First-principles data

[WC] tetragonal SrCaB4C4 [I422] (remark: doubtful: it includes the strain energy of another functional's geometry): energy of mixing from CaB2C2 and SrB2C2 in the I4/mcm structure = 11.19 meV/atom